## PtSbSe (space group Pmn21)
DFT-LDA results
remark: without LO-TO splitting
top optical phonon: 221 cm-1

## hafnium ditelluride (space group P-3m1)
DFT (PBEsol) results
remark: without LO-TO splitting
top optical phonon: 183 cm-1

## Lu3NbO7 (space group Pnma)
MACE-MPA-0+D3(BJ) (machine-learned potential) results
remark: without LO-TO splitting
top optical phonon: 894 cm-1

## Hf2ZrNi4Sb4 (space group I-42m)
DFT (PBEsol) results
remark: without LO-TO splitting
top optical phonon: 253 cm-1

## V4W (space group I4/m)
DFT (PBEsol) results
remark: without LO-TO splitting
top optical phonon: 266 cm-1

## V3Ni4 (space group I4/mmm)
MACE-MPA-0 (machine-learned potential) results
remark: without LO-TO splitting
top optical phonon: 229 cm-1

## neptunium (space group P4/nmm), ε_biax = +3.6% in the (001) plane
DFT (PBEsol) results
remark: without LO-TO splitting
top optical phonon: 125 cm-1

## Ir8Li3HgGe4 (space group I4/mmm)
PET-OMAD-S (machine-learned potential) results
remark: without LO-TO splitting
top optical phonon: 456 cm-1

## Mg2SnSe4 (space group I-42m)
BLYP+D3(BJ) results
remark: without LO-TO splitting
top optical phonon: 319 cm-1

## Cr2Fe (space group Cmcm)
MEAM (force field) results
remark: without LO-TO splitting
top optical phonon: 276 cm-1

## Ir6Al5Si (space group Cmmm)
SevenNet-l3i5 (machine-learned potential) results
remark: without LO-TO splitting
top optical phonon: 395 cm-1

## Co7Au2 (space group P-31m)
SevenNet-l3i5 (machine-learned potential) results
remark: without LO-TO splitting
top optical phonon: 259 cm-1